Calculated properties

monoclinic HfO2 in P21/c, W on Hf's site next to interstitial H, net spin 1 μB at charge +2 and 2 μB at charge +1, in a metastable form at charge +1 by hybrid DFT (HSE06) (remark: the pair isn't bound at some charges; the host also self-traps holes; such energies were too low in their lab check) -> vertical optical emission energy, defect to valence band, charge +1 before capture 2.32 eV, vertical hole photoionization energy of the defect in charge state +2 4.28 eV
periclase (magnesium monoxide), Re replacing Mg, spin magnetic moments of 3 and 2 μB in charge states +2 and +1, respectively by DFT (r2SCAN) (remark: such energies were too low in their lab check) -> vertical emission energy for radiative electron capture at charge state +2 1.60 eV, vertical optical ionization energy, electron to the conduction band, initial charge state +1 3.95 eV, vertical optical emission energy, defect to valence band, charge +1 before capture 1.74 eV, vertical hole photoionization energy of the defect in charge state +2 4.10 eV
anatase titanium(IV) oxide in I41/amd, Zn replacing Ti, spin magnetic moments of 1 and 0 μB in charge states -1 and -2, respectively by HISS (remark: one charge is never the lowest (negative U); such values missed their lab check) -> vertical emission energy for radiative electron capture at charge state -1 1.08 eV, vertical optical ionization energy, electron to the conduction band, initial charge state -2 4.46 eV
alpha-aluminum(III) oxide in R-3c, C replacing O, spin magnetic moments of 1 and 2 μB in charge states +1 and 0, respectively by DFT (r2SCAN) (remark: one charge is never the lowest (negative U); a lower electronic state was found; such energies were too low in their lab check) -> vertical emission energy for radiative electron capture at charge state +1 0.51 eV, vertical optical ionization energy, electron to the conduction band, initial charge state 0 6.77 eV, vertical optical emission energy, defect to valence band, charge 0 before capture 0.38 eV, vertical hole photoionization energy of the defect in charge state +1 6.65 eV
monoclinic zirconium(IV) oxide in P21/c, Ba replacing Zr, spin magnetic moments of 1 and 0 μB in charge states -1 and -2, respectively by DD-r2SCAN (remark: one charge is never the lowest (negative U); the host also self-traps holes; such values missed their lab check) -> vertical optical emission energy, defect to valence band, charge -2 before capture 0.57 eV, vertical hole photoionization energy of the defect in charge state -1 3.54 eV
zinc-blende gallium monoarsenide in F-43m, vacancy-Zn pair (V_{As}–Zn_{Ga}), spin magnetic moments of 0 and 1 μB in charge states +2 and +1, respectively by HISS (remark: one charge is never the lowest (negative U); such values missed their lab check) -> vertical emission energy for radiative electron capture at charge state +2 0.64 eV, vertical optical ionization energy, electron to the conduction band, initial charge state +1 1.63 eV, vertical optical emission energy, defect to valence band, charge +1 before capture 0.09 eV, vertical hole photoionization energy of the defect in charge state +2 1.08 eV
alpha-gallium mononitride, P-Ca pair (P_{N}–Ca_{Ga}), spin magnetic moments of 1 and 0 μB in charge states 0 and -1, respectively by DD-r2SCAN (remark: the pair isn't bound at some charges; such values missed their lab check) -> vertical emission energy for radiative electron capture at charge state 0 1.76 eV, vertical optical ionization energy, electron to the conduction band, initial charge state -1 2.88 eV, vertical optical emission energy, defect to valence band, charge -1 before capture 0.81 eV, vertical hole photoionization energy of the defect in charge state 0 1.93 eV
wurtzite aluminium nitride, Os replacing Al, spin magnetic moments of 2 and 1 μB in charge states +3 and +2, respectively by HISS (remark: such values missed their lab check) -> vertical emission energy for radiative electron capture at charge state +3 5.08 eV, vertical optical ionization energy, electron to the conduction band, initial charge state +2 6.62 eV, vertical hole photoionization energy of the defect in charge state +3 1.54 eV
quartz (silicon(IV) oxide) in P3221, Sn-Al pair (Sn_{Si}–Al_{Si}), net spin moment: 2 μB for charge +1, 1 μB for charge 0, metastable defect configuration for charge 0 by DFT (r2SCAN) (remark: one charge would lose its carrier to a band; depends on the cell's size; such energies were too low in their lab check) -> vertical emission energy for radiative electron capture at charge state +1 6.37 eV, vertical hole photoionization energy of the defect in charge state +1 0.24 eV
C-type yttrium sesquioxide, N replacing O, spin magnetic moments of 1 and 0 μB in charge states +2 and +1, respectively by HISS (remark: one charge is never the lowest (negative U); the spin is unsure; the host also self-traps holes; such values missed their lab check) -> vertical optical emission energy, defect to valence band, charge +1 before capture 1.25 eV, vertical hole photoionization energy of the defect in charge state +2 4.01 eV
zircon-type ZrSiO4, Al replacing Si, spin magnetic moments of 2 and 1 μB in charge states +1 and 0, respectively by HISS (remark: the same atoms are lower as another defect; such values missed their lab check) -> vertical emission energy for radiative electron capture at charge state +1 5.21 eV, vertical hole photoionization energy of the defect in charge state +1 2.21 eV
diamond cubic Si in Fd-3m, Te on Si's site next to interstitial O, net spin 0 μB at charge +2 and 1 μB at charge +1 by DFT (r2SCAN) (remark: such energies were too low in their lab check) -> vertical emission energy for radiative electron capture at charge state +2 0.31 eV, vertical optical ionization energy, electron to the conduction band, initial charge state +1 0.37 eV, vertical optical emission energy, defect to valence band, charge +1 before capture 0.40 eV, vertical hole photoionization energy of the defect in charge state +2 0.46 eV